MgYNi<sub>2</sub> (P6<sub>3</sub>/mmc, #194) by r2SCAN -> N(E) within ~0.2 eV of E<sub>F</sub> 0.539 states/eV per atom
Ti<sub>2</sub>Fe<sub>7</sub> (Fmmm, #69) by PBEsol+SOC -> N(E) within ~0.2 eV of E<sub>F</sub> 1.175 states/eV per atom, maximum local spin moment 1.841 μB, maximum magnitude of the site-projected orbital moment 0.047 μB